Computed values

At the HSEsol level, 1T-zirconium ditelluride shows a near-Fermi-level density of states (DOS, window half-width ≈ 0.2 eV) of 0.150 states/eV per atom.